Crystal, Space group, Case, Functional, Remark, Vertical emission energy for recombination of a valence band hole with the defect in charge state -1 [eV], "Vertical valence-band-to-defect transition energy, initial charge 0 [eV]"
β-gallium oxide, "C2/m, no. 12", "phosphorus at the oxygen position, O site surrounded by 3 Ga atoms averaging 1.91 Å away, m_tot(q = 0) = 1 μB, m_tot(q = -1) = 0 μB", DD-r2SCAN, one charge is never the lowest (negative U); the host also self-traps holes; such values missed their lab check, 2.39, 4.78